Calculated properties

Compound	Case	Theory	Remark	Result
In-Ga-O in the amorphous phase (In:Ga at. ratio 1:1)	O atom (bonded to 2 In and 2 Ga at 1.89 to 2.27 Å), defect-free, quenched sample 5	LAK on r²SCAN geometries	such values missed their lab check; a learned potential made the glass	¹⁷O NMR quadrupolar coupling parameter C_Q -3.11 MHz
amorphous In-Ga-Zn-O (In:Ga:Zn = 2:3:1)	O atom (bonded to 1 In, 1 Ga and 1 Zn; 2.71 Å from the defect) at interstitial H (charge -1; as H on metal; nearest metals In at 1.9 Å, In at 2.0 Å, Ga at 2.7 Å, In at 3.1 Å and Zn at 3.2 Å)	DFT-r2SCAN	such values missed their lab check; a learned potential made the glass; usually not the lowest form at this charge; includes a lasting rearrangement of the glass	¹⁷O NMR quadrupolar coupling parameter C_Q 5.25 MHz; EFG tensor asymmetry 0.46
amorphous InGaZnO4 cooled from the melt at 3 K/ps	O atom (neighbours Ga at 1.85 Å (which has 5 O), Zn at 2.15 Å (4 O), In at 2.23 Å (6 O), In at 2.25 Å (5 O); 2.44 Å from the defect) at an O vacancy (charge +2; the missing O was bonded to 2 In and 1 Ga; nearest metals Ga at 2.3 Å, In at 2.5 Å, Zn at 2.6 Å, In at 2.9 Å and Zn at 3.2 Å)	LAK on r²SCAN geometries	such values missed their lab check; a learned potential made the glass; includes a lasting rearrangement of the glass	¹⁷O NMR quadrupolar coupling parameter C_Q 3.53 MHz; EFG tensor asymmetry 0.56
amorphous In-Zn oxide (In:Zn = 2:1)	O atom (bonded to 3 In and 1 Zn; 3.70 Å from the defect) at an O vacancy (charge +2; the missing O was bonded to 3 In and 1 Zn; nearest metals Zn at 2.0 Å, In at 2.4 Å, In at 2.5 Å, In at 2.6 Å and In at 3.3 Å)	LAK on r²SCAN geometries	such values missed their lab check; a learned potential made the glass	¹⁷O NMR quadrupolar coupling parameter C_Q 2.45 MHz
In-Zn-O in the amorphous phase (In:Zn at. ratio 1:5)	O atom (bonded to 1 In and 3 Zn at 1.93 to 2.10 Å), defect-free, quenched sample 6	LAK on r²SCAN geometries	such values missed their lab check; a learned potential made the glass	¹⁷O NMR quadrupolar coupling parameter C_Q 2.36 MHz
Ga-Zn-O in the amorphous phase (Ga:Zn at. ratio 1:2)	O atom (bonded to 1 Ga and 3 Zn at 1.92 to 2.06 Å), defect-free, quenched sample 3	LAK on r²SCAN geometries	such values missed their lab check; a learned potential made the glass	¹⁷O NMR quadrupolar coupling parameter C_Q -1.98 MHz
amorphous Ga-Zn oxide (Ga:Zn = 5:1)	O atom (bonded to 3 Ga; to 2 Ga and 1 Zn without the defect; 2.82 Å from the defect) at an O vacancy holding one H (charge +1; as H on metal; the missing O was bonded to 3 Ga and 1 Zn; nearest metals Ga at 1.7 Å, Ga at 2.1 Å, Ga at 2.3 Å, Zn at 2.8 Å and Ga at 3.5 Å)	DFT-r2SCAN	such values missed their lab check; a learned potential made the glass	¹⁷O NMR quadrupolar coupling parameter C_Q 4.96 MHz; EFG tensor asymmetry 0.67
amorphous In-Ga-Zn-O (In:Ga:Zn = 3:2:1)	O atom (bonded to 2 In and 1 Ga at 1.84 to 2.16 Å), defect-free, quenched sample 4	r²SCAN with semicore states	such values missed their lab check; a learned potential made the glass	¹⁷O NMR quadrupolar coupling parameter C_Q 3.66 MHz
amorphous In-Ga-Zn-O (In:Ga:Zn = 1:1:2)	O atom (neighbours Ga at 1.81 Å (which has 4 O), Ga at 1.99 Å (4 O), In at 2.13 Å (4 O); 2.36 Å from the defect) at an O vacancy with one H 2.2 Å away (charge -1; as H on metal; the missing O was bonded to 2 Ga and 1 Zn; the metals nearest to the vacant site are Ga at 1.6 Å, Zn at 1.7 Å, Ga at 2.7 Å, Zn at 3.1 Å and Zn at 3.2 Å)	LAK on r²SCAN geometries	such values missed their lab check; a learned potential made the glass; metals trap two of the electrons, and in HSE06 such forms are almost never as stable as charge +1; includes a lasting rearrangement of the glass	¹⁷O NMR quadrupolar coupling parameter C_Q 4.34 MHz; EFG tensor asymmetry 0.39
amorphous Ga-Zn oxide (Ga:Zn = 1:1)	O atom (bonded to 2 Ga and 1 Zn at 1.87 to 1.97 Å), defect-free, quenched sample 3	r²SCAN with semicore states	such values missed their lab check; a learned potential made the glass	¹⁷O NMR quadrupolar coupling parameter C_Q 3.97 MHz
amorphous In-Ga-Zn-O (In:Ga:Zn = 1:4:1)	O atom (bonded to 3 Ga; to 1 In and 3 Ga without the defect; 3.03 Å from the defect) at an O vacancy (charge 0; the missing O was bonded to 3 In and 1 Ga; nearest metals Ga at 1.6 Å, In at 1.8 Å, In at 2.6 Å, In at 2.7 Å and Ga at 3.2 Å)	LAK on r²SCAN geometries	such values missed their lab check; a learned potential made the glass	¹⁷O NMR quadrupolar coupling parameter C_Q 3.25 MHz
amorphous In-Ga-Zn-O (In:Ga:Zn = 5:1:3)	O atom (bonded to 1 In, 1 Ga and 1 Zn at 1.88 to 2.14 Å), defect-free, quenched sample 5	LAK on r²SCAN geometries	such values missed their lab check; a learned potential made the glass	¹⁷O NMR quadrupolar coupling parameter C_Q 3.22 MHz
In-Ga-O in the amorphous phase (In:Ga at. ratio 1:2)	O atom (bonded to 2 In and 2 Ga; 3.32 Å from the defect) at interstitial H (charge -1; as a hydroxyl; nearest metals Ga at 2.5 Å, Ga at 2.6 Å, In at 2.9 Å, In at 3.1 Å and Ga at 3.3 Å)	LAK on r²SCAN geometries	such values missed their lab check; a learned potential made the glass; it may ionize in a larger cell; metals trap two of the electrons, and in HSE06 such forms are almost never as stable as charge +1	¹⁷O NMR quadrupolar coupling parameter C_Q -2.13 MHz
amorphous In2O3	O atom (bonded to 3 In at 2.08 to 2.17 Å), defect-free, quenched sample 6	r²SCAN with semicore states	such values missed their lab check; a learned potential made the glass	¹⁷O NMR quadrupolar coupling parameter C_Q 3.83 MHz
In-Zn-O in the amorphous phase (In:Zn at. ratio 1:2)	O atom (bonded to 4 Zn at 1.94 to 2.04 Å), defect-free, quenched sample 7	r²SCAN with semicore states	such values missed their lab check; a learned potential made the glass; the sign means little, as η is near 1	¹⁷O NMR quadrupolar coupling parameter C_Q 1.21 MHz
amorphous In-Ga-Zn-O (In:Ga:Zn = 2:1:3)	O atom (bonded to 1 In and 2 Ga; 2.53 Å from the defect) at interstitial H (charge -1; as H on metal; nearest metals Zn at 1.7 Å, Ga at 1.8 Å, In at 2.6 Å, Ga at 3.0 Å and Zn at 3.0 Å)	LAK on r²SCAN geometries	such values missed their lab check; a learned potential made the glass; usually not the lowest form at this charge	¹⁷O NMR quadrupolar coupling parameter C_Q 4.16 MHz
amorphous In-Ga oxide (In:Ga = 2:1)	O atom (bonded to 2 In and 1 Ga; 2.77 Å from the defect) at an O vacancy (charge +2; the missing O was bonded to 4 In; nearest metals In at 2.3 Å, In at 2.3 Å, In at 2.5 Å, In at 2.7 Å and Ga at 3.8 Å)	DFT-r2SCAN	such values missed their lab check; a learned potential made the glass	¹⁷O NMR quadrupolar coupling parameter C_Q 5.40 MHz; EFG tensor asymmetry 0.46
Ga-Zn-O in the amorphous phase (Ga:Zn at. ratio 2:1)	O atom (bonded to 1 Ga and 3 Zn; 3.66 Å from the defect) at interstitial H (charge -1; as H on metal; nearest metals Ga at 1.6 Å, Ga at 2.7 Å, Zn at 2.8 Å, Zn at 3.0 Å and Ga at 3.0 Å)	DFT-r2SCAN	such values missed their lab check; a learned potential made the glass; usually not the lowest form at this charge; includes a lasting rearrangement of the glass	¹⁷O NMR quadrupolar coupling parameter C_Q -2.21 MHz; EFG tensor asymmetry 0.27
amorphous In-Zn oxide (In:Zn = 1:3)	O atom (bonded to 1 In and 3 Zn; 3.12 Å from the defect) at interstitial H (charge -1; as H on metal; nearest metals Zn at 1.6 Å, In at 1.9 Å, Zn at 2.4 Å, Zn at 3.1 Å and Zn at 3.4 Å)	LAK on r²SCAN geometries	such values missed their lab check; a learned potential made the glass; usually not the lowest form at this charge	¹⁷O NMR quadrupolar coupling parameter C_Q -3.60 MHz
amorphous In-Ga-Zn-O (In:Ga:Zn = 1:1:4)	O atom (bonded to 1 In and 3 Zn; 3.05 Å from the defect) at an O vacancy holding two H (charge +2; as one H on metal and a hydroxyl; the missing O was bonded to 1 In, 1 Ga and 2 Zn; nearest metals Ga at 1.9 Å, Zn at 2.0 Å, In at 2.6 Å, Ga at 3.3 Å and Zn at 3.5 Å)	HSE06 on r²SCAN geometries	such values missed their lab check; a learned potential made the glass; the structure isn't a minimum in HSE06	¹⁷O NMR quadrupolar coupling parameter C_Q 3.22 MHz
amorphous In-Ga-Zn-O (In:Ga:Zn = 5:1:6)	O atom (bonded to 4 Zn; 2.63 Å from the defect) at an O vacancy holding one H (charge +1; as H on metal; the missing O was bonded to 2 In and 2 Zn; nearest metals Zn at 1.7 Å, In at 2.0 Å, In at 2.6 Å, Zn at 2.8 Å and Zn at 3.0 Å)	LAK on r²SCAN geometries	such values missed their lab check; a learned potential made the glass	¹⁷O NMR quadrupolar coupling parameter C_Q -2.12 MHz
amorphous Ga2O3	O atom (bonded to 3 Ga; 3.66 Å from the defect) at an O vacancy holding two H (charge +2; as one H on metal and a hydroxyl; the missing O was bonded to 3 Ga; nearest metals Ga at 1.7 Å, Ga at 2.1 Å, Ga at 2.9 Å, Ga at 3.3 Å and Ga at 3.4 Å)	HSE06 on r²SCAN geometries	such values missed their lab check; a learned potential made the glass	¹⁷O NMR quadrupolar coupling parameter C_Q 7.28 MHz
In-Zn-O in the amorphous phase (In:Zn at. ratio 1:1)	O atom (bonded to 3 In and 1 Zn at 2.07 to 2.20 Å), defect-free, quenched sample 5	LAK on r²SCAN geometries	such values missed their lab check; a learned potential made the glass	¹⁷O NMR quadrupolar coupling parameter C_Q -2.22 MHz
amorphous In-Ga-Zn-O (In:Ga:Zn = 3:1:1)	O atom (bonded to 3 In; 2.80 Å from the defect) at an O vacancy (charge +2; the missing O was bonded to 4 In; nearest metals In at 2.2 Å, In at 2.4 Å, In at 2.5 Å, In at 2.8 Å and Zn at 3.3 Å)	HSE06 on r²SCAN geometries	such values missed their lab check; a learned potential made the glass; includes a lasting rearrangement of the glass	¹⁷O NMR quadrupolar coupling parameter C_Q 5.05 MHz